When PdAs2 (palladium diarsenide) (I4/mmm) (under biaxial strain of +1.2% in the (001) plane) is calculated with PBE+D3(BJ) (remark: without LO-TO splitting), the highest-frequency Γ mode without LO–TO splitting is 165 cm⁻¹.
We ran PET-OMAD-S (machine-learned potential) on Ni2NF (P-4m2) and found that its lowest optical-branch frequency at the BZ center (negative for an imaginary mode) is 164.4 cm⁻¹.
We ran DFT-PBEsol on NiZrSi2 (Pmn21) (under biaxial strain of +1% in the (001) plane) and found that its longest Zr–neighbour distance in the first coordination sphere is 3.409 angstrom and its strain along the (001) plane normal is -0.760 %.
Measurements on unstrained Sb2Se3 (Pnma) find an electron mass of 2.2 m_e. When Sb2Se3 (Pnma) (+0.75% uniaxial strain along [010]) is calculated with GLLB-SC (remark: doubtful), the electron effective mass is 0.22 m_e.